binary-encounter-Bethe (BEB) theory on G0W0 levels//ωB97X-D3(BJ) predicts that gaseous AlMe(Me-amd) (name: (N,N'-dimethylacetamidinato)(methyl)aluminium) (remark: not checked against measurements) has a total cross section for ionization by electron impact at 8 eV of 0.543 Å², a total cross section for ionization by electron impact at 10 eV of 1.38 Å², a total cross section for ionization by electron impact at 12 eV of 2.41 Å², a total cross section for ionization by electron impact at 15 eV of 4.73 Å², a total cross section for ionization by electron impact at 20 eV of 9.63 Å² and a total cross section for ionization by electron impact at 30 eV of 16.5 Å².
DFT-r2SCAN gives the Sn<sub>Al</sub> defect in Ti<sub>2</sub>AlC (P6<sub>3</sub>/mmc) (remark: not checked against measurements) a solution energy of Sn relative to bulk Sn and bulk Al of -0.57 eV.